Simulation summary

Compound, Symmetry, Case, Functional, Remark, Result
cubic Ni3ZnN, "Pm-3m, #221", (100)-oriented surface, r²SCAN, -, "Ea(NH3(g) dissociative adsorption, r2SCAN) 0.28 eV; Ea(NH3* dissociation, r2SCAN) 1.36 eV; ETS(NH3 dissociation, r²SCAN) 0.28 eV; adsorption energy of the undissociated NH3 molecule with the r²SCAN meta-GGA -1.09 eV; E_ads(dissociated NH3, adjacent fragments, r2SCAN) -0.48 eV"
orthorhombic LaNiGa2, "Cmcm, #63", (010)-oriented surface, r²SCAN, -, "Ea(NH3(g) dissociative adsorption, r2SCAN) 0.00 eV; Ea(NH3* dissociation, r2SCAN) 0.70 eV; ETS(NH3 dissociation, r²SCAN) -0.14 eV; adsorption energy of the undissociated NH3 molecule with the r²SCAN meta-GGA -0.84 eV; E_ads(dissociated NH3, adjacent fragments, r2SCAN) -1.67 eV"
BaCuBi, P63/mmc, (10-12) surface, r²SCAN, -, "Ea(NH3(g) dissociative adsorption, r2SCAN) 0.41 eV; Ea(NH3* dissociation, r2SCAN) 1.12 eV; ETS(NH3 dissociation, r²SCAN) 0.41 eV; adsorption energy of the undissociated NH3 molecule with the r²SCAN meta-GGA -0.72 eV; E_ads(dissociated NH3, adjacent fragments, r2SCAN) -0.52 eV"
orthorhombic Sc3Cu4Ge4, "Immm, #71", (110)-oriented surface, r²SCAN, "on (110), with the saddle 0.15 eV below the gas", "Ea(NH3(g) dissociative adsorption, r2SCAN) 0.00 eV"
tetragonal LuFe2Si2, "I4/mmm, #139", (001)-oriented surface, r²SCAN, "on (001), with the saddle 0.42 eV below the gas", "Ea(NH3(g) dissociative adsorption, r2SCAN) 0.00 eV"